[r2SCAN on r2SCAN+rVV10 geometries] Si(100)(2×1) with 0.5 ML OH and 0.5 ML H paired on each dimer, with OH confined to one side of the row, S atom (in a molecule with no bond to the surface; bonded to 3 O and C; accepting an H bond from O) of intact adsorbed MeSO3H, adsorbate coverage of 0.85 per nm² (remark: the surface is metastable, as it has a lower form; at best metastable, as a reacted form is lower): Bader atomic charge q(S) in the electronic ground state = 3.19 e, Bader charge on S in the core-hole state, including the charge of the hole = 2.32 e, adsorbate Bader electron gain in the core-hole state (overstates charge transfer) = 0.12
[r2SCAN meta-GGA] wurtzite AlN [P63mc], S on N's site next to S on N's site, charge 0, atom: S with 4 Al at 2.20 to 2.42 Å, part of the defect: ground-state q_Bader(S) = -1.67 e
[r2SCAN meta-GGA] monoclinic HfO2, Nb–S complex (Nb_Hf–S_O), charge +1, on the O site with 3 Hf at 2.04 to 2.14 Å, atom: S with 1 Nb at 2.32 Å, 4 Hf at 2.41 to 3.19 Å and 9 O at 2.64 to 2.99 Å, part of the defect: ground-state q_Bader(S) = -1.00 e
[r2SCAN meta-GGA] molybdenite (MoS2) [P6_3/mmc], vacancy–H complex (V_S–H_i), 2H polytype, at the measured lattice, charge +1, atom: S with 3 Mo at 2.39 to 2.41 Å, 4.0 Å from the defect: ground-state q_Bader(S) = -0.59 e, shift in the QTAIM atomic charge of S from its value in the defect-free crystal = 0.03 e
[r2SCAN meta-GGA] additional S atom in a-WN, in one cell, at the most stable site, with nearby atoms W 2.50, W 2.52, W 2.53, W 2.59, N 2.63, W 2.65, N 2.70, W 2.77, N 2.80 Å away (remark: a learned potential made the glass): atoms-in-molecules (AIM) net charge on the S atom = -0.95 e, approximate volume change per added S atom = 17.7 Å³, largest displacement magnitude among host atoms (on W) = 1.03 Å
[r2SCAN meta-GGA] sphalerite (ZnS), substitutional Al impurity at the Zn site, charge +1, atom: S with 1 Al at 2.27 Å and 3 Zn at 2.40 Å, 2.3 Å from the defect: ground-state q_Bader(S) = -1.17 e, shift in the QTAIM atomic charge of S from its value in the defect-free crystal = -0.23 e
[r2SCAN on r2SCAN+rVV10 geometries] OH-terminated bixbyite Y2O3(111) with a bridging OH density of 3.1 nm⁻², S atom (in CH3O3S; bonded to 3 O and C) of the adsorbed product of the step OH* + MeSO3H → O3SMe* + H2O, adsorbate coverage of 0.52 per nm² (remark: the product may have lower forms): Bader atomic charge q(S) in the electronic ground state = 3.25 e, Bader charge on S in the core-hole state, including the charge of the hole = 2.42 e, adsorbate Bader electron gain in the core-hole state (overstates charge transfer) = 0.13
[r2SCAN meta-GGA] TaN [P-62m], S at an interstitial site, minimum-energy configuration, S_N plus kicked-out N, S coordination 5 Ta + 6 N, off-lattice host N: QTAIM atomic charge q(S) = -1.18 e, S Bader volume = 14.3 Å³
[r2SCAN meta-GGA] additional S atom in a-Ti35Al15N50, in one cell, at the highest saddle of the easiest endless path, with nearby atoms N 1.69, Ti 2.28, Ti 2.31, Ti 2.40 Å away (remark: a learned potential made the glass): atoms-in-molecules (AIM) net charge on the S atom = -0.37 e, approximate volume change per added S atom = 16.7 Å³, ΔM on S incorporation = -2.05 Bohr magnetons, largest displacement magnitude among host atoms (on N) = 1.36 Å